DFT results

[r2SCAN+rVV10] sanbornite (barium disilicate): pressure derivative of the average refractive index (dn/dP) = 6.46 10⁻³ per GPa, maximum stress-optic coefficient = 4.00 per TPa, maximum M_2 (longitudinal acoustic mode) = 2.78 10⁻¹⁵ s³/kg, largest Brillouin scattering figure of merit n⁷p²/ρv = 101.2 10⁻⁹ m² s/kg